First-principles data

Task: estimate the HSE result for a defect pair of Sc incorporated on the Al sublattice and a vacancy on the N sublattice (Sc_Al–V_N) in 2H-AlN (charge -2, spin 1/2, about C1 symmetry, nucleus: Al with 3 N at 1.93 to 1.96 Å, 2.77 Å from the atom with the most spin) (remark: the isotropic part lacks core polarization).
Answer: ²⁷Al Fermi contact coupling A_iso -23.8 MHz and axial part b of the aluminum-27 hyperfine interaction (A∥ = A_iso + 2b) 5.71 MHz

Task: estimate the r2SCAN on HSE06 geometries result for a defect pair of Mg incorporated on the Al sublattice and Y incorporated on the Al sublattice (Mg_Al–Y_Al) in corundum (Al2O3) (charge +2, spin 3/2, about C1 symmetry, nucleus: Al with 6 O at 1.83 to 2.00 Å, 1.89 Å from the atom with the most spin) (remark: the isotropic part lacks core polarization).
Answer: ²⁷Al Fermi contact coupling A_iso -7.43 MHz and axial part b of the aluminum-27 hyperfine interaction (A∥ = A_iso + 2b) 0.27 MHz